[PET-MAD-S 1.6+D3(BJ) (machine-learned potential)] HfPtSe₄ (P2/m) (remark: without LO-TO splitting): top optical phonon = 225 cm⁻¹
[LDA] zirconium disulphide (Fm3̄m) (remark: doubtful): density of states within about 0.2 eV of the Fermi level = 0.225 states/eV per atom
[GGA-PBE] Hf₂Li₆O₇ (C2/c), +1.5% (001) biaxial strain: volume = 10.6 Å³ per atom
[r2SCAN+D3(BJ)] BiGaSe₂Te (R3m): energy of formation = -0.36 eV per atom
[PBE+D3(BJ)] TaWMo2Se8 (Pmm2), +2% biaxial strain in the (010) plane: lattice constant a = 3.384 Å, lattice constant b = 12.54 Å, lattice constant c = 5.869 Å, density = 7.926 g/cm³, mean distance to the nearest neighbour = 2.554 Å, shortest distance from Ta to its first shell of neighbours = 2.578 Å
[GGA-PBE] zirconium orthogermanate (Cmmm) (remark: doubtful): static permittivity = 26.8
[LDA] AlB2As3 (P-6m2), at 6 GPa: density of states within about 0.4 eV of the Fermi level = 0.255 states/eV per atom
[Tersoff (force field)] GeSi₅ (P3m1), +2.25% biaxial strain parallel to (0001), zero out-of-plane strain: lowest optical phonon at the zone centre (negative if imaginary) = 114.2 cm⁻¹
[PET-OMat-S+D3(BJ) (machine-learned potential)] Cu2HgSiTe4 (Aem2): energy of formation = -0.02 eV per atom
[GGA-PBE] GeHfSi₃W₃ (Pm): theoretical band gap = 0.00 eV
[MACE-MPA-0 (machine-learned potential)] Ge₂NiPt₅Si (Pm): lowest optical phonon at the zone centre (negative if imaginary) = 41.26 cm⁻¹
[GGA-PBE] AlCuInO₄ (R3m) (remark: without LO-TO splitting): top optical phonon = 666 cm⁻¹